Calculated properties

- C1 O1 Ti2, slab cut parallel to the (110) plane, approx. thickness 8 Å, V instead of the outermost Ti: PBEsol+DMFT calculated band gap E_g 0.00 eV
- Ag2 Cu3 F8 (space group C2/m), (110)-oriented surface, 5.1 Å slab: r2SCAN maximum local spin moment 0.763 μ_B
- Br5 Cs2 Ni1 (space group I4mm), (100)-oriented surface, 7.5 Å slab: PBEsol surface energy per unit area 0.12 J m-2
- UCoGe (space group Pnma), (010) surface, 8.7 Å film: r2SCAN (remark: doubtful: it includes the strain energy of another functional's geometry) surface energy per unit area 1.49 J m-2
- Ga2 Ir2 La1 (space group I4/mmm), La_Ga (q = 0) center, 25-atom supercell, elemental reference states: r2SCAN formation energy E_f 2.25 eV
- Al1 Ga6 In5 O18 (space group P1): PBEsol median photon energy hν for optical transitions 8.303 eV, formation energy referenced to the P61 phases of InGaO₃ and AlGaO₃ 8.720 meV per atom
- As1 P1, 2D sheet: HISS EA 3.79 eV
- Ga4 Pd1 Sc1 (space group P2₁/m), V_Pd (q = 0) center, 24-atom supercell, elemental reference states: N12 (remark: doubtful: it includes the strain energy of another functional's geometry) formation energy E_f 1.82 eV